First-principles data

r2SCAN+rVV10 with HSE06 band edges gives an orthorhombic Sr2Ta2O7(010)/orthorhombic Ca2SiO4(100) junction a valence-band edge of Sr2Ta2O7 above that of Ca2SiO4 of -0.97 eV and a conduction-band edge of Sr2Ta2O7 above that of Ca2SiO4 of -2.54 eV.
r2SCAN gives the interface between TiN and AlP(110) an interfacial energy per unit area (γ_int) of 2.17 J/m².
r2SCAN+rVV10 with HSE06 band edges gives C2/c Bi2Se3O10(110) on R-3m YOF(01-12) a valence-band edge of Bi2Se3O10 above that of YOF of 0.39 eV.
r2SCAN gives the interface between YB12 and GaP(001) an interfacial energy per unit area (γ_int) of 1.38 J/m².